Relaxed structures from a DFT study of N on O's site near the interface of SiO2 on the polar faces of Al0.25Ga0.75N

They can include metastable forms and reference structures, such as a clean host or a free molecule. Learned potentials proposed many of the starting structures, and made any amorphous part.

A periodic cell (Al20Ga59H6N76O72Si33, net moment 1 μB), relaxed in r2SCAN:
266
Lattice="11.4786 0 0 -0.4415 11.4701 0 0.8757 -0.6175 24.9292" pbc="T T T"
N 2.304 8.845 0.447
N 8.494 7.182 0.528
N 4.628 11.072 0.576
N 9.406 4.165 0.674
N 6.242 4.904 0.728
N 3.296 5.727 0.714
N 0.159 6.457 0.7
N 5.427 7.942 0.683
N 1.902 0.446 0.847
N 7.228 1.916 0.848
N 1.037 3.411 0.833
N 10.762 9.577 0.842
N 10.382 1.141 0.919
N 4.137 2.703 0.919
N 7.791 10.344 0.856
Ga 10.301 7.726 1.24
Ga 4.1 9.308 1.21
Ga 6.795 0.102 1.343
Ga 3.758 0.862 1.308
Ga 11.155 4.711 1.33
Ga 8.03 5.406 1.257
Ga 1.922 7.039 1.261
Ga 7.219 8.531 1.314
Al 1.061 10.09 1.264
Al 0.602 1.675 1.441
Ga 9.017 2.401 1.39
Ga 2.793 3.983 1.411
Al 5.023 6.183 1.369
Al 9.495 10.868 1.437
Ga 5.911 3.182 1.477
N 8.04 5.464 3.239
N 1.982 7.033 3.246
N 10.286 7.74 3.215
N 4.115 9.244 3.211
N 1.112 10.006 3.184
N 6.78 0.112 3.291
N 3.736 0.876 3.276
N 0.636 1.668 3.306
N 8.979 2.427 3.333
N 2.818 4.019 3.343
N 11.178 4.712 3.275
N 5.014 6.237 3.271
N 7.165 8.504 3.258
N 9.456 10.814 3.306
N 5.914 3.226 3.389
Ga 1.957 0.349 3.864
Ga 10.331 1.149 3.908
Ga 4.131 2.679 3.933
Ga 1.044 3.463 3.932
Ga 9.402 4.23 3.914
Al 6.324 4.992 3.913
Al 3.269 5.769 3.903
Ga 0.18 6.5 3.87
Ga 8.522 7.238 3.882
Al 5.43 8.006 3.862
Al 2.392 8.78 3.869
Ga 10.795 9.523 3.855
Ga 7.667 10.296 3.901
Ga 4.581 11.038 3.907
Ga 7.213 1.9 3.954
N 1.944 0.36 5.81
N 10.321 1.144 5.839
N 6.333 4.992 5.807
N 3.24 5.784 5.809
N 0.212 6.477 5.846
N 8.533 7.264 5.833
N 5.424 8.05 5.775
N 2.42 8.76 5.797
N 10.786 9.536 5.806
N 7.195 1.871 5.89
N 4.124 2.682 5.867
N 1.011 3.482 5.861
N 9.458 4.246 5.86
N 7.629 10.336 5.854
N 4.607 11.029 5.869
Ga 0.621 1.661 6.428
Ga 8.987 2.433 6.435
Al 11.198 4.729 6.448
Al 1.948 7.016 6.434
Ga 10.317 7.754 6.431
Al 4.15 9.279 6.448
Ga 1.077 10.043 6.438
Ga 9.434 10.813 6.415
Al 6.772 0.117 6.461
Ga 3.713 0.874 6.452
Ga 5.898 3.214 6.497
Ga 2.798 3.987 6.462
Ga 8.086 5.482 6.506
Ga 5.02 6.265 6.495
Ga 7.192 8.531 6.474
N 11.201 4.713 8.335
N 6.769 0.144 8.351
N 3.678 0.92 8.388
N 0.647 1.633 8.357
N 8.987 2.431 8.353
N 2.834 3.953 8.401
N 1.963 7.013 8.356
N 10.294 7.77 8.373
N 7.167 8.508 8.439
N 4.194 9.258 8.369
N 1.083 10.095 8.417
N 9.433 10.808 8.354
N 5.867 3.255 8.458
N 8.041 5.46 8.46
N 5.076 6.265 8.479
Ga 10.322 1.151 8.925
Al 1.953 0.418 8.953
Ga 7.223 1.941 9
Al 4.118 2.683 8.986
Ga 1.05 3.433 9.021
Ga 9.434 4.203 9.018
Ga 0.154 6.498 8.959
Ga 2.427 8.796 8.977
Ga 10.752 9.543 8.98
Ga 7.648 10.319 8.972
Ga 4.56 11.094 9.017
Al 6.327 4.986 9.147
Ga 3.301 5.717 9.063
Ga 8.539 7.247 9.076
Al 5.458 8.018 9.117
N 1.887 0.419 10.826
N 10.301 1.172 10.832
N 4.084 2.7 10.822
N 7.285 1.948 10.95
N 9.458 4.142 10.937
N 0.205 6.539 10.884
N 7.676 10.341 10.917
N 1.014 3.361 10.964
N 3.239 5.778 11.046
N 8.584 7.239 11.013
N 10.759 9.566 10.968
N 4.561 11.073 10.959
N 6.327 4.987 11.125
N 5.435 8.059 11.055
N 2.423 8.79 11.057
Al 1.919 7.011 11.273
Ga 1.066 10.121 11.265
Ga 9.442 10.879 11.406
Ga 6.762 0.175 11.452
Al 0.564 1.589 11.486
Al 9.033 2.405 11.537
Ga 5.832 3.13 11.544
Ga 11.23 4.714 11.53
Ga 7.263 8.53 11.596
Ga 3.683 0.957 11.7
Ga 2.784 3.904 11.662
Ga 8.182 5.429 11.689
Ga 10.344 7.756 11.733
Al 4.185 9.373 11.693
Ga 4.99 6.28 11.877
O 11.752 1.035 13.113
O 5.397 2.206 13.091
O 9.291 2.121 13.236
H 2.784 3.914 13.186
H 10.571 7.904 13.242
O 6.935 -0.189 13.317
O 11.391 5.152 13.28
O 8.708 5.288 13.418
O 7.737 8.844 13.356
O 4.355 9.334 13.424
O 4.865 6.339 13.73
O 9.174 11.053 13.673
Si 10.359 1.128 13.909
Si 7.737 10.286 13.988
Si 10.1 5.232 14.232
N 4.197 10.262 14.524
Si 5.255 2.496 14.657
Si 6.057 -0.284 14.786
O 6.336 3.662 14.953
O 3.749 2.834 15.106
Si 4.24 6.439 15.221
O 10.195 3.981 15.257
O 2.984 5.372 15.295
O 10.134 6.519 15.255
O 5.72 1.129 15.444
O 10.705 1.442 15.448
O 6.959 10.448 15.414
O 3.663 7.904 15.615
O 1.187 3.295 15.749
Si 2.711 3.857 15.823
Si 3.498 9.464 15.917
Si 11.108 2.923 16.034
O 7.845 5.515 16.075
O 1.906 9.645 16.137
Si 7.187 4.034 16.26
Si 9.014 6.606 16.402
O 5.242 6.219 16.51
O 8.593 8.181 16.567
O 10.869 9.549 16.618
O 8.226 2.879 16.688
O 4.253 10.186 17.183
Si 9.432 9.336 17.343
Si 0.847 9.382 17.327
O 3.103 3.843 17.368
O 6.141 4.052 17.509
O 8.566 10.688 17.511
O 10.648 2.879 17.606
Si 5.675 5.545 17.929
O 9.546 6.175 17.875
O 1.013 7.916 18.042
Si 9.078 2.804 18.075
O 1.111 10.544 18.433
O 6.637 -0.301 18.649
Si 4.611 10.851 18.646
O 6.984 6.163 18.707
Si 8.227 -0.104 18.779
O 8.678 1.444 18.84
Si 3.099 4.536 18.803
O 4.259 0.787 18.903
O 9.857 8.932 18.857
O 1.79 5.478 18.975
O 4.427 5.471 18.95
Si 8.516 5.656 19.023
O 8.674 4.039 19.057
Si 1.369 6.998 19.347
O 3.163 3.266 19.78
O 4.231 9.751 19.786
Si 1.44 -0.47 19.985
Si 3.505 1.713 20.035
O 2.662 7.647 20.061
O 8.325 10.621 20.131
O 2.054 0.997 20.243
Si 9.729 9.825 20.214
O 8.982 6.302 20.418
O 11.6 6.891 20.392
O 10.915 10.918 20.403
Si 3.152 9.021 20.751
O 1.847 9.974 20.897
Si 10.189 7.094 21.139
O 4.486 1.82 21.313
O 9.848 8.668 21.32
O 5.828 -0.297 22.064
O 3.64 8.659 22.261
Si 5.297 1.14 22.516
O 10.168 6.493 22.674
O 6.161 8.63 23.143
O 5.333 4.15 23.239
O 6.482 1.932 23.301
O 11.5 4.259 23.273
O 2.751 4.728 23.332
O 1.544 7.334 23.257
O 10.198 1.909 23.38
O 8.791 4.103 23.366
O 7.419 6.246 23.408
O 1.549 0.886 23.483
O 4.707 6.597 23.527
Ga 6.036 10.364 23.522
O 8.222 -0.562 23.562
O 4.127 0.697 23.639
O 8.715 8.326 23.625
Si 2.695 8.391 23.57
O 10.35 10.334 23.613
Ga 7.025 3.714 23.7
Ga 1.179 5.586 23.672
Si 8.965 6.746 23.731
O 2.02 9.882 23.696
Si 10.217 3.458 23.785
Si 4.206 5.076 23.841
Si 6.167 7.235 23.834
Ga 11.287 0.585 23.865
Si 2.739 -0.026 24.013
Si 8.876 9.86 24.015
H 1.937 2.788 24.736
H 8.071 1.266 24.751
H 5.088 2.121 24.832
H 11.575 9.047 24.75

A periodic cell (Al20Ga59H6N76O72Si33, charge +3), relaxed in r2SCAN:
266
Lattice="11.4786 0 0 -0.4415 11.4701 0 0.8757 -0.6175 24.9292" pbc="T T T"
N 8.511 7.19 0.535
N 2.32 8.848 0.453
N 4.645 11.082 0.591
N 9.424 4.172 0.685
N 6.262 4.919 0.736
N 3.316 5.73 0.723
N 0.176 6.461 0.71
N 5.44 7.954 0.688
N 1.056 3.417 0.846
N 1.924 0.451 0.857
N 10.4 1.144 0.929
N 7.246 1.926 0.857
N 4.154 2.707 0.921
N 10.779 9.583 0.856
N 7.808 10.352 0.87
Ga 10.318 7.733 1.242
Ga 4.115 9.316 1.218
Ga 3.774 0.868 1.322
Ga 11.175 4.717 1.337
Ga 8.056 5.418 1.265
Ga 1.938 7.046 1.267
Ga 7.237 8.54 1.318
Al 1.078 10.096 1.272
Ga 6.817 0.111 1.354
Al 0.622 1.68 1.446
Ga 9.04 2.407 1.395
Ga 2.81 3.988 1.422
Al 5.041 6.198 1.377
Al 9.514 10.873 1.448
Ga 5.928 3.192 1.477
N 8.064 5.475 3.248
N 10.31 7.752 3.225
N 4.137 9.258 3.225
N 1.135 10.02 3.199
N 6.801 0.123 3.306
N 3.757 0.889 3.293
N 0.658 1.677 3.318
N 9.004 2.437 3.346
N 11.201 4.722 3.287
N 5.036 6.25 3.279
N 2.004 7.046 3.256
N 7.187 8.515 3.268
N 9.478 10.825 3.323
N 5.935 3.238 3.395
N 2.841 4.029 3.357
Ga 1.978 0.359 3.871
Ga 10.355 1.158 3.917
Ga 4.154 2.691 3.939
Ga 1.063 3.471 3.935
Ga 9.424 4.241 3.917
Al 6.347 5.007 3.911
Al 3.292 5.784 3.903
Ga 0.202 6.513 3.87
Ga 8.546 7.251 3.882
Al 5.453 8.02 3.865
Al 2.413 8.794 3.875
Ga 10.82 9.533 3.86
Ga 7.691 10.305 3.904
Ga 4.604 11.05 3.913
Ga 7.237 1.91 3.953
N 1.972 0.38 5.831
N 6.36 5.012 5.811
N 3.265 5.806 5.815
N 8.56 7.28 5.841
N 5.45 8.067 5.786
N 2.442 8.782 5.817
N 10.816 9.554 5.822
N 10.352 1.161 5.859
N 7.225 1.887 5.899
N 4.151 2.7 5.888
N 1.033 3.494 5.873
N 9.482 4.26 5.871
N 0.236 6.492 5.854
N 7.657 10.351 5.867
N 4.633 11.048 5.892
Ga 0.65 1.678 6.441
Ga 9.014 2.45 6.436
Ga 2.815 4.013 6.446
Al 11.222 4.746 6.448
Al 1.969 7.034 6.431
Ga 10.344 7.769 6.427
Al 4.177 9.294 6.444
Ga 1.102 10.067 6.446
Ga 9.461 10.828 6.414
Al 6.805 0.134 6.459
Ga 3.739 0.892 6.451
Ga 5.935 3.235 6.479
Ga 8.112 5.5 6.503
Ga 5.046 6.283 6.487
Ga 7.22 8.546 6.47
N 11.226 4.729 8.344
N 6.808 0.163 8.37
N 3.716 0.947 8.422
N 0.684 1.648 8.391
N 9.013 2.445 8.366
N 2.849 3.988 8.392
N 1.984 7.037 8.364
N 10.325 7.79 8.377
N 7.198 8.525 8.45
N 4.225 9.276 8.385
N 9.466 10.828 8.366
N 5.91 3.281 8.45
N 8.069 5.479 8.467
N 5.104 6.286 8.489
N 1.116 10.133 8.46
Ga 10.351 1.17 8.924
Al 4.156 2.745 8.914
Al 1.989 0.447 8.972
Ga 7.251 1.968 8.999
Ga 1.075 3.458 9.023
Ga 9.461 4.22 9.014
Ga 3.324 5.747 9.045
Ga 0.176 6.515 8.957
Ga 2.449 8.813 8.957
Ga 10.779 9.558 8.976
Ga 7.69 10.33 8.965
Ga 4.607 11.102 8.968
Al 6.356 5.006 9.139
Ga 8.575 7.262 9.066
Al 5.493 8.033 9.106
N 10.345 1.19 10.836
N 4.122 2.793 10.762
N 2.008 0.464 10.936
N 9.482 4.15 10.937
N 0.227 6.558 10.891
N 7.714 10.351 10.929
N 7.298 1.967 10.979
N 1.043 3.382 10.979
N 3.262 5.807 11.041
N 8.619 7.25 11.009
N 10.801 9.594 10.974
N 4.595 11.1 10.978
N 6.339 4.997 11.144
N 5.463 8.093 11.078
N 2.454 8.81 11.059
Al 1.937 7.032 11.266
Ga 1.098 10.133 11.268
Ga 3.812 1.05 11.372
Ga 9.482 10.899 11.4
Ga 6.829 0.184 11.451
Al 0.585 1.623 11.526
Al 9.066 2.419 11.548
Ga 11.245 4.737 11.535
Ga 5.856 3.145 11.559
Ga 2.792 3.967 11.646
Ga 7.312 8.531 11.584
Al 4.192 9.373 11.614
Ga 8.204 5.442 11.676
Ga 10.377 7.769 11.745
Ga 5.004 6.293 11.87
O 5.159 2.042 13.018
O 11.755 0.998 13.126
O 9.284 2.063 13.236
H 2.887 3.887 13.164
O 6.907 -0.256 13.325
O 11.381 5.158 13.287
H 10.568 7.935 13.257
O 8.693 5.243 13.401
O 7.68 8.794 13.379
O 3.881 9.597 13.417
O 4.822 6.475 13.716
O 9.168 11.011 13.704
Si 10.358 1.091 13.931
Si 7.755 10.229 14.01
Si 10.081 5.21 14.231
Si 5.141 2.426 14.603
N 4.208 10.131 14.578
Si 6.094 -0.31 14.801
O 6.287 3.545 14.836
O 3.659 2.771 15.088
O 10.149 3.94 15.226
O 2.982 5.32 15.23
Si 4.201 6.416 15.216
O 10.078 6.496 15.243
O 5.604 1.059 15.409
O 6.941 10.395 15.435
O 10.69 1.409 15.464
O 3.567 7.872 15.607
O 1.132 3.292 15.735
Si 2.653 3.831 15.818
Si 11.059 2.905 16.04
O 7.775 5.465 15.993
Si 3.4 9.39 16.035
Si 7.124 3.98 16.173
O 1.835 9.653 16.158
Si 8.938 6.558 16.377
O 5.198 6.237 16.492
O 8.159 2.836 16.643
O 8.519 8.134 16.556
O 10.797 9.501 16.604
O 4.249 10.134 17.186
O 3.06 3.835 17.348
Si 9.364 9.283 17.343
O 6.043 4.019 17.387
Si 0.754 9.359 17.351
O 8.501 10.638 17.498
O 10.58 2.875 17.596
O 9.477 6.109 17.837
Si 5.629 5.503 17.894
Si 9.006 2.772 18.047
O 0.986 7.894 18.033
O 1.028 10.524 18.44
O 6.588 -0.312 18.635
O 6.937 6.105 18.667
Si 4.574 10.836 18.672
Si 8.184 -0.137 18.771
O 8.632 1.406 18.804
Si 3.053 4.513 18.796
O 4.191 0.755 18.875
O 4.393 5.429 18.924
O 9.811 8.897 18.852
O 8.581 3.989 19.034
O 1.752 5.46 18.963
Si 8.465 5.606 19.009
Si 1.332 6.975 19.348
O 3.107 3.234 19.759
O 4.19 9.741 19.803
Si 3.436 1.682 20.015
Si 0.932 10.969 20.001
O 2.631 7.622 20.057
O 8.267 10.587 20.121
O 1.994 0.966 20.245
Si 9.669 9.788 20.215
O 8.95 6.25 20.396
O 11.561 6.881 20.382
O 10.853 10.879 20.422
Si 3.104 8.994 20.756
O 1.796 9.941 20.896
Si 10.143 7.06 21.124
O 4.434 1.773 21.284
O 9.773 8.627 21.315
O 5.923 -0.249 22.064
O 3.625 8.662 22.263
Si 5.267 1.151 22.491
O 10.15 6.479 22.666
O 6.139 8.639 23.146
O 5.354 4.155 23.231
O 6.432 1.993 23.264
O 11.522 4.251 23.28
O 2.765 4.708 23.347
O 1.552 7.324 23.267
O 10.201 1.903 23.405
O 8.821 4.11 23.363
O 7.422 6.236 23.422
O 1.566 0.894 23.499
O 4.73 6.58 23.519
O 8.232 -0.554 23.579
O 4.149 0.648 23.621
O 8.695 8.327 23.644
Si 2.693 8.392 23.582
O 10.362 10.328 23.62
Ga 6.049 10.368 23.553
Ga 7.063 3.798 23.709
Ga 1.194 5.579 23.675
Si 8.973 6.749 23.738
O 2.009 9.877 23.712
Si 10.238 3.455 23.794
Si 6.177 7.243 23.839
Ga 11.302 0.58 23.864
Si 4.212 5.073 23.858
Si 2.743 -0.035 24.024
Si 8.887 9.862 24.026
H 1.954 2.795 24.749
H 8.112 1.271 24.76
H 5.1 2.123 24.834
H 11.59 9.057 24.764

A periodic cell (Al20Ga59H6N76O72Si33, charge -2, net moment 1 μB), relaxed in r2SCAN:
266
Lattice="11.4786 0 0 -0.4415 11.4701 0 0.8757 -0.6175 24.9292" pbc="T T T"
N 2.344 8.85 0.426
N 8.527 7.181 0.484
N 4.669 11.079 0.605
N 9.445 4.167 0.686
N 6.271 4.895 0.744
N 3.329 5.72 0.739
N 0.201 6.46 0.718
N 5.448 7.936 0.707
N 1.937 0.433 0.84
N 10.808 9.584 0.845
N 10.419 1.137 0.932
N 7.27 1.914 0.871
N 4.174 2.695 0.945
N 1.075 3.404 0.859
N 7.834 10.34 0.855
Ga 4.126 9.313 1.242
Ga 3.79 0.854 1.349
Ga 8.065 5.413 1.266
Ga 1.964 7.055 1.288
Ga 10.335 7.729 1.251
Ga 7.257 8.524 1.327
Al 1.112 10.077 1.283
Ga 6.838 0.097 1.38
Ga 9.061 2.405 1.422
Ga 11.196 4.715 1.362
Al 5.056 6.178 1.399
Al 0.644 1.663 1.465
Ga 5.948 3.177 1.512
Ga 2.83 3.978 1.453
Al 9.535 10.863 1.463
N 10.329 7.743 3.229
N 4.157 9.248 3.243
N 1.16 10.005 3.204
N 6.826 0.109 3.323
N 3.776 0.874 3.311
N 0.684 1.661 3.329
N 11.224 4.712 3.303
N 8.082 5.467 3.254
N 5.054 6.237 3.298
N 2.026 7.038 3.274
N 7.207 8.504 3.275
N 9.502 10.812 3.331
N 9.03 2.426 3.362
N 5.956 3.225 3.423
N 2.86 4.019 3.383
Ga 2 0.342 3.916
Al 6.369 4.998 3.943
Al 3.309 5.775 3.944
Ga 0.223 6.505 3.91
Ga 8.569 7.243 3.916
Al 5.472 8.01 3.897
Al 2.436 8.784 3.913
Ga 10.847 9.521 3.898
Ga 7.715 10.293 3.946
Ga 10.382 1.144 3.955
Ga 7.264 1.897 3.99
Ga 4.171 2.673 3.983
Ga 1.081 3.454 3.977
Ga 9.447 4.235 3.95
Ga 4.625 11.038 3.955
N 6.38 5.003 5.836
N 3.285 5.796 5.847
N 5.469 8.057 5.808
N 2.471 8.772 5.838
N 10.852 9.537 5.849
N 1.997 0.357 5.859
N 10.385 1.141 5.886
N 7.251 1.868 5.922
N 4.166 2.676 5.92
N 1.05 3.471 5.907
N 9.511 4.246 5.897
N 0.264 6.48 5.886
N 8.59 7.272 5.869
N 7.685 10.339 5.9
N 4.657 11.033 5.919
Al 6.823 0.117 6.513
Ga 3.754 0.862 6.529
Ga 0.684 1.646 6.514
Ga 9.045 2.427 6.478
Ga 5.955 3.217 6.513
Ga 2.834 3.999 6.495
Al 11.252 4.735 6.501
Ga 8.139 5.49 6.541
Ga 5.066 6.28 6.547
Al 1.997 7.037 6.491
Ga 10.376 7.763 6.497
Ga 7.236 8.53 6.523
Al 4.197 9.281 6.51
Ga 1.137 10.048 6.534
Ga 9.501 10.806 6.475
N 6.822 0.145 8.404
N 9.044 2.422 8.395
N 2.864 3.974 8.426
N 11.263 4.723 8.39
N 2.015 7.051 8.401
N 10.362 7.786 8.441
N 4.251 9.265 8.425
N 9.516 10.8 8.408
N 3.728 0.912 8.48
N 0.724 1.605 8.456
N 5.922 3.264 8.461
N 8.094 5.466 8.491
N 5.119 6.288 8.541
N 7.205 8.507 8.485
N 1.165 10.111 8.508
Ga 10.38 1.143 8.992
Ga 7.27 1.949 9.039
Al 4.166 2.714 8.952
Ga 9.49 4.202 9.046
Ga 0.231 6.519 9.038
Ga 7.725 10.314 9.003
Al 2.019 0.392 9.141
Ga 1.095 3.421 9.086
Ga 3.321 5.747 9.104
Ga 8.594 7.262 9.114
Ga 2.499 8.821 9.144
Ga 10.859 9.554 9.105
Ga 4.625 11.069 9.095
Al 6.371 4.988 9.158
Al 5.495 8.049 9.214
N 4.124 2.769 10.772
N 10.357 1.166 10.897
N 7.76 10.322 10.92
N 7.312 1.972 10.991
N 1.045 3.339 11.034
N 9.511 4.134 10.955
N 0.291 6.557 10.972
N 8.629 7.241 11.044
N 2.028 0.419 11.09
N 6.36 4.964 11.117
N 3.264 5.78 11.077
N 2.564 8.803 11.145
N 10.873 9.586 11.07
N 4.625 11.077 11.061
N 5.469 8.109 11.195
Al 2.001 7.062 11.445
Ga 6.877 0.165 11.519
Ga 9.508 10.852 11.452
Ga 3.851 1.034 11.557
Al 0.591 1.565 11.646
Al 9.073 2.403 11.593
Ga 5.85 3.114 11.564
Ga 11.275 4.725 11.556
Ga 2.814 3.932 11.664
Ga 8.21 5.425 11.65
Ga 7.33 8.543 11.669
Ga 5.038 6.263 11.838
Ga 10.397 7.779 11.787
Ga 1.166 10.076 11.776
Al 4.248 9.447 12.006
O 4.987 1.94 12.971
O 11.649 0.953 13.24
H 2.858 3.808 13.18
O 7 -0.069 13.28
O 9.26 2.074 13.283
O 11.355 5.084 13.329
H 10.461 7.839 13.307
O 8.639 5.167 13.383
O 7.602 8.875 13.434
O 1.359 9.575 13.516
O 4.911 6.06 13.67
Si 10.228 1.022 14.029
O 9.037 10.994 13.982
N 4.046 9.895 14.065
Si 7.471 10.345 14.068
Si 10.02 5.181 14.205
O 2.864 7.512 14.357
Si 2.55 9.134 14.506
Si 5.038 2.171 14.585
O 6.197 3.333 14.719
Si 3.901 6.351 14.891
O 3.567 2.613 15.11
O 2.865 5.134 15.211
O 9.985 6.502 15.176
O 10.042 3.973 15.271
O 5.381 0.818 15.359
O 6.58 10.225 15.434
Si 4.986 10.651 15.364
O 10.528 1.423 15.568
O 1.009 3.193 15.751
Si 2.558 3.667 15.803
O 7.546 5.612 15.784
Si 6.912 4.099 15.963
O 1.992 9.311 16.027
Si 10.923 2.916 16.074
Si 8.777 6.63 16.218
O 4.732 6.659 16.315
O 8.51 8.232 16.433
O 10.886 9.5 16.526
O 7.932 3.059 16.654
O 4.417 10.341 16.903
O 5.692 4.326 17.01
Si 0.882 9.222 17.177
Si 9.414 9.348 17.198
O 2.871 3.704 17.366
O 8.586 10.737 17.381
O 10.391 3.011 17.624
Si 5.342 5.797 17.59
O 9.232 6.11 17.689
O 0.907 7.757 17.919
Si 8.801 2.933 18.018
O 1.23 10.384 18.276
O 6.692 6.279 18.421
Si 4.639 10.817 18.446
O 6.665 -0.41 18.631
Si 8.225 -0.079 18.655
O 8.479 1.512 18.702
Si 2.988 4.496 18.741
O 4.196 5.582 18.706
O 9.772 8.91 18.725
O 4.338 0.773 18.799
Si 8.189 5.74 18.869
O 8.302 4.119 19.03
O 1.648 5.367 19.027
Si 1.223 6.915 19.279
O 4.155 9.653 19.517
O 3.303 3.279 19.747
Si 1.066 10.969 19.785
Si 3.555 1.686 19.916
O 2.064 1.007 19.971
O 2.47 7.641 19.999
O 8.399 10.729 20.014
Si 9.738 9.835 20.064
O 8.703 6.45 20.226
O 11.389 6.829 20.241
O 10.982 10.866 20.187
Si 3.123 8.993 20.604
O 1.92 10.06 20.81
Si 9.987 7.101 20.985
O 9.781 8.7 21.202
O 4.458 1.714 21.256
O 5.817 -0.344 22.085
O 3.637 8.591 22.105
Si 5.299 1.115 22.485
O 9.996 6.456 22.493
O 6.497 1.926 23.229
O 1.575 7.34 23.242
O 6.132 8.637 23.19
O 5.351 4.155 23.255
O 11.475 4.346 23.273
O 10.274 1.933 23.372
O 8.796 4.079 23.383
O 2.77 4.705 23.361
O 7.394 6.254 23.414
O 1.583 0.871 23.48
O 4.692 6.599 23.544
Si 2.764 8.382 23.492
O 8.249 -0.558 23.563
O 4.153 0.749 23.648
O 8.738 8.339 23.593
O 2.144 9.894 23.618
O 10.378 10.344 23.594
Ga 6.059 10.379 23.563
Ga 7.034 3.685 23.717
Ga 1.22 5.601 23.7
Si 8.947 6.75 23.687
Si 10.242 3.476 23.8
Ga 11.325 0.587 23.887
Si 4.222 5.066 23.874
Si 6.154 7.237 23.868
Si 2.787 -0.024 24.008
Si 8.909 9.865 24.012
H 8.117 1.259 24.774
H 1.988 2.785 24.763
H 11.623 9.052 24.753
H 5.102 2.101 24.857
